vacancy (CN = 4 site) neighboring Ti and Mg in HfO2 (polar phase, Δμ(O) = −4.5 eV) / VASP (PBEsol, Makov-Payne) / thermodynamic trap depth for the first electron 1.29 eV / effective U 0.527 eV